[r²SCAN] tetragonal (P42/nmc) HfO2 with Lu on 12.5% of the cation sites and Nb on 12.5% of the cation sites, stress-free, one quasi-random Hf24Lu4Nb4O64 cell (remark: the same calculation in r2SCAN+rVV10 missed its lab check): energy relative to the polar orthorhombic Pca2_1 phase = 26.0 meV per formula unit
[r²SCAN+rVV10] Ga-substituted polar orthorhombic ZrO2 with Ga on 6.25% of cation sites and 1.56% of the O sites vacant to compensate it, (001) thin film under +3% biaxial strain, one quasirandom Zr30Ga2O63 supercell (remark: not checked against measurements; the polar phase is strongly distorted): lattice parameter a = 5.419 Å, cell parameter b = 5.202 Å, lattice constant c = 4.995 Å